We ran PBEsol on MgB2GeO6 in R-3 (+1.5% biaxial strain in the (11-20) plane) and found that its strain energy is 3.889 meV per atom and its mean in-plane stress σ∥ (positive = tensile) is 4.600 GPa.